First-principles data

TaPdGe [P4/nmm] | rSCAN | electronic density of states near the Fermi level (within about 0.2 eV): 0.620 states/eV per atom
Mo6AlSi [Pm-3] | PBE | electronic density of states near the Fermi level (within about 0.2 eV): 0.515 states/eV per atom
Si5C4Ge [Cm] | PBE | electronic density of states near the Fermi level (within about 0.2 eV): 0.097 states/eV per atom
Pd2Au3Bi2Si3 [P2/m] | PBEsol | electronic density of states near the Fermi level (within about 0.2 eV): 0.320 states/eV per atom
NiCo2Ge2 [P3m1] | WC | electronic density of states near the Fermi level (within about 0.2 eV): 0.826 states/eV per atom
HfZrSi2 [Cmmm], on the lattice of HfTiSi2 | PBE | electronic density of states near the Fermi level (within about 0.2 eV): 0.400 states/eV per atom
GaTaCSi [P3m1], at 1.5 GPa | PBEsol | electronic density of states near the Fermi level (within about 0.2 eV): 0.416 states/eV per atom
ZrWSn2S4 [P-6m2], +2.25% biaxial strain in the (0001) plane | rSCAN | electronic density of states near the Fermi level (within about 0.2 eV): 0.379 states/eV per atom
orthorhombic platinum monosilicide, +2.4% biaxial strain in the (001) plane | PBE | electronic density of states near the Fermi level (within about 0.2 eV): 0.241 states/eV per atom | strain-induced change in total energy: 13.12 meV atom⁻¹ | average in-plane normal stress (+ tensile, − compressive): 5.526 GPa
NaMoO2 [R-3m], +2.4% biaxial strain in the (0001) plane, other dimensions held | PBE | electronic density of states near the Fermi level (within about 0.2 eV): 0.323 states/eV per atom | average Fermi velocity: 5.699 10⁵ m/s | strain-induced change in total energy: 14.21 meV atom⁻¹ | average in-plane normal stress (+ tensile, − compressive): 8.357 GPa
ScMoGa2 [Pmm2] | r2SCAN | electronic density of states near the Fermi level (within about 0.2 eV): 0.591 states/eV per atom | average Fermi velocity: 3.400 10⁵ m/s
Li2IrMoO6 [R3] | PBEsol | electronic density of states near the Fermi level (within about 0.2 eV): 0.479 states/eV per atom | spin polarization around the Fermi energy: -48.27 % | largest atomic spin magnetic moment: 0.525 μ_B
V2N3 [P-3m1] | PBE | electronic density of states near the Fermi level (within about 0.2 eV): 0.478 states/eV per atom
YHg [R-3m] | r2SCAN | electronic density of states near the Fermi level (within about 0.2 eV): 0.716 states/eV per atom | average Fermi velocity: 6.102 10⁵ m/s | arithmetic mean of the Voigt and Reuss shear moduli: 24.68 GPa | polycrystalline Young's modulus (Hill): 65.16 GPa | energy per atom referenced to the CsCl-type structure: 141.7 meV atom⁻¹ | Poisson's ratio (Voigt–Reuss–Hill average): 0.320
TiH2 [Fm-3m], on the lattice of ZrH2 | LDA | electronic density of states near the Fermi level (within about 0.2 eV): 0.765 states/eV per atom | average Fermi velocity: 1.606 10⁵ m/s
MgSnGe2As4 [Cm] | r2SCAN (remark: doubtful) | electronic density of states near the Fermi level (within about 0.2 eV): 0.087 states/eV per atom